First-principles data

Task: estimate the ωB97M-V//ωB97X-D3(BJ) result for PH₂⁺ formation from gas-phase PH₃ (e⁻ + PH₃ → PH₂⁺ + H + 2e⁻) (remark: not checked against measurements).
Answer: Eth (thermochemical, 0 K) 13.18 eV

Q: What does r2SCAN give for an O atom (bonded to 1 Ga and 2 Zn; 3.39 Å from the defect) at an O vacancy (charge 0; the missing O was bonded to 2 Ga and 1 Zn; nearest metals Ga at 1.4 Å, Ga at 1.6 Å, Zn at 1.7 Å, Zn at 3.3 Å and Zn at 3.4 Å) in gallium zinc oxide (amorphous, 1 Ga per 5 Zn) (remark: such values missed their lab check; a learned potential made the glass)?
A: The ¹⁷O C_Q is 3.52 MHz and the quadrupole asymmetry parameter η is 0.76.

Task: estimate the harmonic transition-state theory on RPBE//rev-vdW-DF2 result for surface decomposition of SiHCl* to SiH* + Cl* on the Si termination of NiSi₂(111).
Answer: log10 k_fwd (s⁻¹) at 200 °C 8.6, log10 k_fwd (s⁻¹) at 300 °C 9.3, log10 k_fwd (s⁻¹) at 400 °C 9.8 and lg(k_rev/s⁻¹) at 300 °C, site-normalised, unit coverages 7.3

Q: What does ωB97M-V/C-PCM//B3LYP-D4 give for the aqueous cleavage of the Si-Si bond of SiF-Si at a corner of a ten-atom cage cut from silicon and capped with H, as on a (111) face (a cluster model of silicon) by F⁻ (extra explicit waters: 3, etchant: 1 M, mechanism: associative) (remark: this method missed its lab check; the change with temperature is unreliable; rough, as its top isn't a saddle; B3LYP-D4 and ωB97M-V disagree, so the saddle may be misplaced)?
A: The log10 of the reaction rate per bond in 1/s from the Eyring equation at 80 °C with 1 M etchant is 1.5.

Q: What does r2SCAN give for an O atom (bonded to 2 In, 1 Ga and 1 Zn; 3.88 Å from the defect) at an O vacancy holding one H (charge -1; as H on metal; the missing O was bonded to 3 In; nearest metals In at 1.4 Å, In at 2.1 Å, In at 2.3 Å, Zn at 2.9 Å and Zn at 3.3 Å) in amorphous InGaZnO_x (In/Ga/Zn molar ratio 4/2/3) (remark: such values missed their lab check; a learned potential made the glass; it may ionize in a larger cell; metals trap two of the electrons, and in HSE06 such forms are almost never as stable as charge +1)?
A: The ¹⁷O C_Q is -3.17 MHz and the quadrupole asymmetry parameter η is 0.54.

Task: estimate the r2SCAN result for a Zn atom (bonded to 4 O; 2.13 Å from the defect) at interstitial H (charge -1; as a hydroxyl; nearest metals Zn at 2.1 Å, Ga at 2.3 Å, Ga at 2.5 Å, In at 2.9 Å and In at 3.2 Å) in a-InGaZnO₄ model prepared by cooling at 270 K/ps (remark: such values missed their lab check; a learned potential made the glass; metals trap two of the electrons, and in HSE06 such forms are almost never as stable as charge +1; includes a lasting rearrangement of the glass).
Answer: ⁶⁷Zn NQCC (C_Q) 25.9 MHz and quadrupole asymmetry parameter η 0.65

Task: estimate the harmonic transition-state theory on rev-vdW-DF2 result for the reaction cyclo[C(CH)CCCHCH]* → CHCCHCHCC* on Si-terminated IrSi(011) (axes b < a < c) (remark: this method missed its lab check on barriers; the barrier may be too low, as DFT didn't follow the whole path).
Answer: log10 k_fwd (s⁻¹) at 200 °C -6.8, log10 k_fwd (s⁻¹) at 300 °C -3.2, log10 k_fwd (s⁻¹) at 400 °C -0.7 and log10(k_rev/s⁻¹) at 300 °C 7.5

Task: estimate the r2SCAN result for Iᵢ diffusion in CuAl₂ in #140 (on the way I takes a site of Al and pushes that atom out, at the highest saddle for diffusion along [001], I next to 7 Al and 4 Cu, host Al displaced off the lattice sites).
Answer: Bader charge on I -0.97 e and volume of the I atom's Bader basin 28.1 Å³

Q: What does r2SCAN give for Si segregated at the Σ9 (221)[11̄0] symmetric tilt grain boundary in fcc Ir (one segregated atom for every 0.89 nm² of boundary) (remark: this method missed its lab check)?
A: The minimum segregation energy over all sites, relative to a substitutional site in bulk Ir (negative if bound) is -0.71 eV.

Q: What does RPBE give for the fcc Cu(001) / Si-terminated C11b MoSi2(001) junction (stack given from the bottom upwards, 8:5 matched surface cells, coherency strain up to 0.1%, azimuthal misorientation 18° between successive crystals' close-packed rows) (remark: the same calculation in r2SCAN missed its lab check; an idealized interface)?
A: The work of adhesion between bottom Cu and top MoSi₂ is 2.26 J m-2.

Task: estimate the ωB97M-V//r2SCAN+rVV10 result for the reaction In* + 3 F* + Hacac(g) → In vacancy + InF2(acac)(g) + HF(g) at a top In atom (originally bonded to 3 O and 3 F) on surface-fluorinated bixbyite In₂O₃(111) (F coverage: 3.4 atoms/nm²) (surface area of 1.78 nm² per cell) (remark: r2SCAN+rVV10 missed its lab check on which materials etch).
Answer: energy change of the overall reaction per etched atom 5.68 eV

Task: estimate the r2SCAN result for oxygen at the coincidence-lattice interface between the (001) faces of W and TiN (most stable site, solute coverage 1 atom per 0.80 nm², 8:9 coincidence cell, 45° rotation, TiN strained -0.2% and -0.2%) (remark: an idealized interface, with no sites tried inside the TiN).
Answer: smallest O-W spacing around the O solute 2.08 angstrom, smallest O-Ti spacing around the O solute 2.11 angstrom, smallest O-N spacing around the O solute 2.59 angstrom, Bader charge of the O solute -1.24 e and V_Vor(O solute) 13.7 Å³

Task: estimate the transition-state theory on ωB97M-V//r2SCAN+rVV10 result for the reaction O-H* + AlMe3 → O-AlMe2* + CH4 (AlMe3 = trimethylaluminium) at a full inhibitor layer of bis(dimethylamino)dimethylsilane (bound by SiMe2(NMe2)2 + H* → SiC4H12N* + C2H7N; 2.1 per nm²), less one molecule per cell, on amorphous SiO₂ surface with an OH density of 4.1 nm⁻² (A = 1.45 nm², P = 10 Pa) (remark: not checked against measurements; one patch of a glass that a learned potential made; the reference layer relaxed to a lower form; the slab has a lower form; with estimated vibrations).
Answer: Arrhenius activation energy of the surface reaction starting from the adsorbed state at 250 °C 0.86 eV, lg(k/s⁻¹) for the reaction starting from the adsorbed state, 250 °C 4.8, log10 of the rate constant of the reverse reaction in s⁻¹ at 250 °C -5.3, Arrhenius-form activation energy for release of the gaseous product from the surface at 250 °C 0.09 eV, base-10 logarithm of the product desorption rate constant in s⁻¹ at 250 °C 12.0 and log10 of the reaction probability at 250 °C -2.1

Task: estimate the rev-vdW-DF2//r2SCAN+rVV10 result for Cr(CO)₆ adsorbate on non-crystalline Al₂O₃ with an areal density of 7.2 OH groups per nm² (adsorbed without dissociation, 0.90/nm²) (remark: not checked against measurements; one small patch, and a learned potential made the glass; the surface is metastable, as it has a lower form; a bond of the surface opens).
Answer: binding energy to the surface (negative if bound) -0.61 eV

Task: estimate the ωB97M-V//ωB97X-D3(BJ) result for the gas-phase dissociative electron attachment e⁻ + IrF2Cl → IrF2⁻ + Cl (remark: not checked against measurements).
Answer: Eth (thermochemical, 0 K) -0.10 eV

Task: estimate the HISS result for a Si dangling bond (backed by three Si, a model of the Pb1 centre) with added Br near the interface of SiO₂ on (001)-oriented Si (at a depth of 0.7 Å in the Si from interface 2) (remark: one site in one model; the site was built around H, so may be tight; a lower structure may be missing; not checked against measurements).
Answer: passivation reaction energy ΔEr (products minus reactants, Br₂ molecules as the atom reservoir, EF at mid-gap of Si) -1.84 eV and passivation energy with HBr, releasing 1/2 H₂ (negative if exothermic, Fermi level at Si midgap) -1.27 eV

Task: estimate the a collision-limit estimate on ωB97M(2)//PBE0-D3(BJ) result for the gas-phase reaction RhCp(CO)(PEt3) → RhCp(PEt3) + CO (remark: not checked against measurements; a ground state's spin is unsure).
Answer: common logarithm of an upper bound on the high-pressure-limit rate constant in s⁻¹ at 200 °C -9.2, common logarithm of an upper bound on the high-pressure-limit rate constant in s⁻¹ at 300 °C -4.5 and common logarithm of an upper bound on the high-pressure-limit rate constant in s⁻¹ at 400 °C -1.1

Q: What does ωB97M-V//ωB97X-D3(BJ) give for gaseous Br2 (name: bromine)?
A: The vertical ionization energy is 10.44 eV and the adiabatic ionization potential is 10.36 eV.

Q: What does PBE0-D3(BJ)//ωB97X-D3(BJ) give for the gas-phase dissociative ionization e⁻ + ZnMe(SMe) → ZnMe + SMe⁺ + 2 e⁻ (remark: not checked against measurements)?
A: The Eth (thermochemical, 0 K) is 12.42 eV.

Task: estimate the HSE06 on r2SCAN geometries result for an O atom (bonded to 1 Ga and 2 Zn; 3.35 Å from the defect) at interstitial H (charge -1; as a hydroxyl; nearest metals Zn at 2.6 Å, In at 2.6 Å, In at 2.7 Å, Ga at 3.0 Å and Ga at 3.1 Å) in amorphous InGaZnO_x (In/Ga/Zn molar ratio 1/3/2) (remark: such values missed their lab check; a learned potential made the glass; metals trap two of the electrons, and in HSE06 such forms are almost never as stable as charge +1).
Answer: ¹⁷O C_Q 5.96 MHz

Q: What does r2SCAN-D4//ωB97X-D3(BJ) give for the gas-phase dissociative ionization e⁻ + AlH2(SMe) → AlH2⁺ + SMe + 2 e⁻ (remark: not checked against measurements)?
A: The Eth (thermochemical, 0 K) is 11.02 eV.

Q: What does transition-state theory on r2SCAN+rVV10 give for the reaction B-O + H2O → B-OH + H-O of one molecule with one B-O bond in borophosphosilicate glass (BPSG) with 3 B and 2 P atoms per 14 Si atoms (Si₂₈B₆P₄O₇₅ cell) (one typical scissile bond of 1.38 Å, first coordination shell of the attacked B: 3 O, of the leaving O: 1 B and 1 P subtending 142°) (remark: not checked against measurements; the glass is a bond-switching model; may be several orders of magnitude too high; no tunnelling or back reaction)?
A: The log10 of the reaction rate constant k in s⁻¹ at 25 °C, starting from the molecular precursor state beside the bond is -9.8 and the common logarithm of the rate per bond in s⁻¹ at sorption equilibrium with 1 bar of gas at 25 °C is -9.9.

Q: What does r2SCAN give for GaN (space group P6_3mc) doped with 6.1×10²⁰ cm⁻³ of Be replacing 1.39% of the Ga atoms (neutral impurities periodically arranged on sites of 3m symmetry, cell dimensions from r2SCAN for the undoped crystal) (remark: not checked against measurements)?
A: The mean nearest-neighbour distance of beryllium is 1.825 angstrom, the shortest bond length around Be is 1.817 angstrom, the largest distance from Be to a nearest neighbor is 1.828 angstrom, the displacement of the Be atom from its ideal lattice site is 0.02 angstrom and the average distance from the original host atom to its nearest neighbors before substitution is 1.948 angstrom.

Q: What does B2GP-PLYP-D3(BJ)//ωB97X-D3(BJ) give for gaseous ReO3F (name: fluorotrioxorhenium) (remark: not checked against measurements; spin-contaminated)?
A: The vertical ionization energy is 13.02 eV.

Q: What does r2SCAN+rVV10 give for the etch step (*Ge)(*GeH)(*Si)SiH + HF(g) → (*Ge)(*GeH)(*Si)SiF + H2(g) (HF replacing H) on Si₀.₅Ge₀.₅(100)-(2×1) with one H per dimer atom (reactant-state bonds at one Si centre: r(Si–H) = 1.49 Å, r(Si–Si) = 2.36 Å, r(Si–Ge) = 2.40/2.45 Å, cell area = 1.22 nm²) (remark: one random arrangement of the alloy)?
A: The new Si–F bond length in the product is 1.61 angstrom.

Task: estimate the rev-vdW-DF2 result for a single Au adatom on Si(100)-(2×1), with one Cl on each dimer atom (remark: the same calculation in r2SCAN+rVV10 missed its lab check on barriers; it lies within the top layers, so is no ordinary adatom).
Answer: lowest-barrier direction's hop activation energy 0.148 eV and adatom migration barrier for hopping in the second most favorable direction 0.857 eV

Task: estimate the HSE06 on r2SCAN geometries result for an In atom (neighbours O at 2.11, 2.16, 2.18, 2.23, 2.31 and 2.36 Å; nearest metal Zn at 2.95 Å; 4.38 Å from the defect) at an O vacancy (charge +1; the missing O was bonded to 1 In, 1 Ga and 1 Zn; nearest metals Ga at 1.8 Å, Zn at 2.1 Å, In at 2.4 Å, Zn at 3.3 Å and Zn at 3.8 Å) in amorphous InGaZnO_x (In/Ga/Zn molar ratio 5/1/6) (remark: not checked against measurements; a learned potential made the glass; it may ionize in a larger cell; this method's Ga and In couplings were 30 to 70% too small in two measured radicals; the isotropic part lacks core polarization; this form is never the stable one in HSE06).
Answer: Fermi contact term for ¹¹⁵In 54.7 MHz, ¹¹⁵In HFCC (smallest-magnitude principal component) 53.8 MHz, middle eigenvalue of the In-115 hyperfine matrix (ordered by magnitude) 54.0 MHz and ¹¹⁵In hyperfine coupling tensor principal component (largest in magnitude) 56.5 MHz

Task: estimate the r2SCAN+rVV10 result for the C₂H₄ + bare rutile SnO₂(110) system (adsorbed without dissociation, 0.78/nm²).
Answer: shortest interfacial C-Sn bond, adsorbate C to substrate Sn 2.18 angstrom, shortest interfacial C-O bond, adsorbate C to substrate O 1.46 angstrom, largest Δr(C–C) upon adsorption 0.203 angstrom and largest change in d(C–H) from the free to the adsorbed molecule 0.009 angstrom

Task: estimate the PBEsol on rescaled r2SCAN geometries result for a freestanding 0.68 nm thick membrane with (112) surface orientation, made of NbAs in #109 (thickness: 6 atomic layers, surfaces: nonequivalent, top termination: Nb, temperature: 300 K, current direction: [11̄0]) (remark: not checked against measurements; functionals differ widely on its moments).
Answer: ballistic conductance divided by width (Gb/W) 3.56 G₀/nm, ballistic conductance per unit area 0.409 ×10¹⁵ S/m², ballistic conductance per unit area relative to bulk 6.65, ratio of electrical conductivity to that of the bulk for a common constant relaxation time 2.21 and ratio of majority-spin to total ballistic conductance 51 %

Q: What does scalar-relativistic MP2 give for the As + Pb system (two neutral atoms in free space) (lowest electronic state found, classical scattering, repulsive part of the potential, vs. center-of-mass energy) (remark: not checked against measurements; less sure, as one determinant describes the pair poorly)?
A: The MTCS at 1000 eV is 1.88 Å².

Q: What does ωB97M-V//ωB97X-D3(BJ) give for gaseous MoCpH(CO)2 (name: dicarbonyl(cyclopentadienyl)hydridomolybdenum) (remark: not checked against measurements; a ground state's spin is unsure)?
A: The vertical ionization energy is 7.39 eV, the adiabatic ionization potential is 7.05 eV, the electron affinity (vertical) is 1.26 eV and the adiabatic electron affinity is 1.77 eV.

Q: What does LAK on r2SCAN geometries give for 3C-SiC (F-43m) with Ga on 3.12% of the Si sites (1.5×10²¹ cm⁻³) (periodic array of neutral dopants, at the undoped r2SCAN lattice, no spin-orbit coupling) (remark: not checked against measurements)?
A: The root-mean-square matrix element for hole scattering by dopants, multiplied by the cell volume, at wavevector transfer 0.72 Å⁻¹ and 0.16 eV from the band edge is 45 eV Å³.